Simulation summary

GGA-PBEsol gives Ca<sub>2</sub>CdZnSe<sub>4</sub> [R3m] a harmonic average of the effective mass of holes over crystal directions of 0.455 m_e.
r2SCAN+rVV10 gives Ga<sub>7</sub>P<sub>2</sub>As<sub>4</sub>Sb [R3m] (remark: doubtful: the gap is so narrow that the bands may be inverted) a harmonic average of the effective mass of holes over crystal directions of 0.169 m_e.
r²SCAN predicts that SrLaLiSSe<sub>2</sub> [Cmcm] has a harmonic average of the effective mass of holes over crystal directions of 0.792 m_e.
r²SCAN gives Mg5SeS2Te2 [Imm2] a harmonic average of the effective mass of holes over crystal directions of 0.571 m_e, a highest zone-center phonon frequency of the computed cell of 362.1 cm^-1 and an E<sub>mix</sub> (ref. Mg<sub>5</sub>Se<sub>3</sub>Te<sub>2</sub> and Mg<sub>5</sub>S<sub>3</sub>Te<sub>2</sub>, both Imm2) of 1.101 meV atom⁻¹.
BEEF-vdW gives K3RbTl4S4 [P3m1] a harmonic average of the effective mass of holes over crystal directions of 1.411 m_e and an E<sub>mix</sub> (ref. RbTlS and KTlS, both P3m1) of 0.640 meV atom⁻¹.
GGA-PBEsol gives SrCdH2O2F2 [Pm] (remark: doubtful) a harmonic average of the effective mass of holes over crystal directions of 2.695 m_e.
GGA-PBEsol gives Y<sub>2</sub>Zn<sub>2</sub>AsSbO<sub>2</sub> [P4mm] a harmonic average of the effective mass of holes over crystal directions of 0.303 m_e, a polycrystalline shear modulus in the Voigt-Reuss-Hill approximation of 35.57 GPa, a polycrystalline Young's modulus (Hill) of 92.61 GPa, a C11 of 181.9 GPa and a C12 of 35.22 GPa.
GLLB-SC predicts that SrCa<sub>2</sub>As<sub>2</sub> [P-3m1] has a harmonic average of the effective mass of holes over crystal directions of 0.630 m_e.